Calculated properties

Calculations on near-interfacial V_O defect containing 2 added H atoms, a-HfO2 on a-SiO2 (depth in a-HfO2 = 1.2 Å, relative to interface 1) with TASK (remark: one site in one model; the passivant doesn't stay bonded at the defect; the same calculation in HSE06 missed its lab check) yield a defect level (+4/+2) above EV of a-HfO2 of 2.31 eV.